First-principles data

compound, space group, case, method, remark, result, expt.
Sn₃Ge₃N₈, Pm, (001) plane strained biaxially by -1.5%, PBEsol, -, electron effective mass m* 0.17 mₑ, -
AgCo, P6̄m2, -, PBEsol, -, V/N 13.8 Å^3/atom, -
β-Si3N4, P63/m, +2.25% biaxial strain in the (11-20) plane, PBEsol, -, lattice constant c 2.977 Å; density ρ 3.090 g/cm3; average nearest-neighbor distance 1.747 Å; shortest Si–neighbor distance in the first coordination shell 1.741 Å; distance from Si to its farthest first-shell neighbor 1.771 Å; strain component in the direction normal to (112̄0) -1.666 %, "unstrained Si3N4 (β (hP14), P63/m): a = 7.608, c = 2.911 Å; unstrained Si3N4 (β, hexagonal, P63/m): density = 3.19 g/cm³ (theoretical density)"
AlGa₃In₂Sb₆, P3m1, -, PBE, doubtful, elastic tensor component C44 21.70 GPa; isotropic Poisson ratio (VRH) 0.292; Vickers hardness (empirical model) 3.071 GPa; longitudinal sound velocity v_l (polycrystalline) 3.668 km s⁻¹; polycrystalline shear wave velocity 1.989 km s⁻¹; elastic-constant Debye temperature T_D 207.7 K, -